{"compound": "adsorbate-free Rh(111)", "system": "surface Rh atom (bonded to 9 Rh, and to P and Cl of the adsorbate; 0.2 Å above the adsorbate-free surface's top heavy atom) beside reacted PCl3 (split into P (on Rh) and 3 × Cl (on Rh)), surface concentration Γ = 1.01 nm⁻²", "method": "r2SCAN+rVV10", "remark": "other products may be lower", "shortest Rh-Rh bond distance [Å]": 2.71, "maximum bond distance r_max(Rh–Rh) [Å]": 2.79, "distance from surface Rh to the bonded P atom of the adsorbate [Å]": 2.29, "distance from surface Rh to the bonded Cl atom of the adsorbate [Å]": 2.48}